Simulation summary

crystal & symmetry & case & experiment & functional & remark & result \\
\hline
ZnBi₂GeO₆ & R3 & - & - & PBEsol & doubtful & hole conductivity effective mass (directional harmonic mean) 1.647 m_0 \\
SrFePt & Imma & +2.4% uniaxial deformation along [100], cell otherwise fixed & - & PBE & - & density of states within about 0.2 eV of the Fermi energy 0.736 states/eV per atom; spin polarisation of the electronic states near the Fermi level -60.89 %; maximum local spin moment 2.858 μ_B \\
MgZnO2 & C2/m & +3% biaxial strain in the (001) plane, other dimensions held & - & r2SCAN & - & average electron effective mass 0.27 m_0 \\
GeSi₃O₈ & P4̄m2 & under 6 GPa pressure & - & PBE & - & V/N 17.5 Å3/atom \\
TiSi₂O₆ & C222 & -2.25% (100) biaxial strain, out-of-plane dimension fixed & - & optB88-vdW & - & hole conductivity effective mass (directional harmonic mean) 1.958 m_0; strain energy 12.00 meV per atom; mean in-plane normal stress in the tension-positive convention -5.327 GPa \\
GeSi₂ & P3̄m1 & - & - & HSE06 & - & calculated smallest valence-to-conduction band gap at the same k-point 1.753 eV \\
Al7P6As & R3m & - & - & LDA & - & calculated band-gap energy 1.13 eV \\
RuOCl2 & - & sheet, +2% biaxial strain in its plane & - & PET-MAD-S 1.6 (machine-learned potential) & - & strain energy 12.35 meV per atom; average in-plane stress σ_2D (+ tensile, − compressive) 2.946 N/m \\
Li₃AuMn₂O₄ & Fddd & - & - & PBE+U & - & maximum local spin moment 4.360 μ_B \\
Mo2Ru2CP3 & P3m1 & +0.75% biaxial strain in the (0001) plane & - & PBE & - & density of states within about 0.2 eV of the Fermi energy 0.649 states/eV per atom; strain energy 1.465 meV per atom; mean in-plane normal stress in the tension-positive convention 2.501 GPa \\
Al₆PAs₂Sb₃ & P3m1 & +0.75% isotropic strain within the (0001) plane & - & PBEsol & without LO-TO splitting & highest Γ-point phonon frequency 418 1/cm \\
Ba₂ZrTiO₆ & P4/mmm & +3% uniaxial deformation along [001], cell otherwise fixed & - & r2SCAN & doubtful & hole conductivity effective mass (directional harmonic mean) 1.353 m_0 \\
BaPbTi2O6 & P4/mmm & - & - & r2SCAN+rVV10 & - & V/N 12.4 Å3/atom \\
InBN2 & R3m & at 10 GPa & - & HSE06@PBE & - & calculated band-gap energy 1.97 eV \\
Sn₃N₄ & P31c & - & Sn3N4 (γ, spinel, Fd-3m): shear modulus = 64 GPa (nanoindentation) & PET-OMat-S (machine-learned potential) & - & G_Hill 46.02 GPa; aggregate Young's modulus Y (VRH) 120.6 GPa; C11 155.5 GPa; C12 62.32 GPa; C13 83.76 GPa; C33 200.6 GPa \\
SnSiTe2F2 & Pmn21 & - & - & LDA & - & average electron effective mass 0.39 m_0 \\
In₄ScAlN₆ & P3m1 & under 5 GPa pressure & - & PBEsol & - & V/N 14.0 Å3/atom \\
Au₃Cu₃Sn₅Bi & P3m1 & - & - & PBEsol & - & V/N 20.8 Å3/atom \\
Cs₄WSeO₆ & P3 & - & - & PBE & doubtful & average electron effective mass 7.73 m_0 \\
CuAlTe₂ & P3m1 & - & - & SevenNet-0 (machine-learned potential) & - & V/N 28.0 Å3/atom \\
Zr4WC5 & R-3m & -1.5% uniaxial strain along [0001] & - & PBEsol & - & density of states within about 0.2 eV of the Fermi energy 0.236 states/eV per atom; strain energy 3.507 meV per atom; uniaxial stress (tension positive) -6.080 GPa \\
Li₂NbSbO₆ & R3 & - & - & LDA & - & mass density 4.992 g/cm³; mean nearest-neighbour distance 1.962 Å; lattice constant a 5.185 Å; cell length c 13.91 Å; average nearest-neighbor distance at the 6-coordinate Sb site 1.996 Å \\
Cu12Sn3Sb & Pmm2 & - & - & r2SCAN & - & lattice constant a 5.454 Å; lattice parameter b 8.519 Å; cell length c 4.881 Å; mass density 9.082 g/cm³; mean nearest-neighbour distance 2.613 Å \\
MgZnHfSnO₆ & R3 & under uniaxial strain of +1.2% in the [0001] direction & - & r2SCAN & - & lattice constant a 5.232 Å; cell length c 14.40 Å; mass density 7.047 g/cm³; mean nearest-neighbour distance 2.014 Å; smallest first-neighbour distance of magnesium 2.029 Å; largest Mg–ligand distance in the first coordination shell 2.181 Å \\
In₂GaAlN₄ & P3m1 & under uniaxial strain of +2.4% in the [0001] direction & - & PBEsol & - & strain energy 6.093 meV per atom; uniaxial stress (tension positive) 6.477 GPa \\
GeBiSbTe₄ & R3m & - & - & MACE-MPA-0 (machine-learned potential) & - & C44 6.91 GPa \\
Ba2Sn2Se3Te3 & P-6m2 & - & - & PBE & - & formation energy from the elements -0.80 eV per atom \\
fluorite HfO₂ & - & - & - & PBE & - & lowest optical phonon frequency at Γ (imaginary shown as negative) 230.9 1/cm \\
Cs₂RbVO₃ & P2₁/c & - & - & PBE+U & - & lattice constant a 8.335 Å; lattice parameter b 7.178 Å; cell length c 11.32 Å; β angle of the conventional unit cell 94.80 ° \\
InAl2P2As & I-4m2 & on the lattice of InGa2P2As & - & PBEsol & - & mean nearest-neighbour distance 2.417 Å; average nearest-neighbor distance at the 4-coordinate Al site 2.416 Å \\
SnGe₇C₄ & Cm & - & - & revPBE & doubtful: it includes the strain energy of another functional's geometry & formation energy from the elements 0.69 eV per atom \\
C & Fd3̄m & under uniaxial strain of -3% in the [001] direction & unstrained C (diamond, Fd-3m): smallest direct gap = 7.0 eV (approximate, optical spectrum threshold) & GW (G0W0 from PBEsol) & - & calculated smallest valence-to-conduction band gap at the same k-point 6.762 eV \\